Calculated properties

According to HSE03, tetragonal CaMgMo2O8 (P422) (remark: doubtful: it includes the strain energy of another functional's geometry) has an enthalpy of mixing ΔH_mix from the P4/nbm end members CaMoO4 and MgMoO4 of 22.47 meV per atom.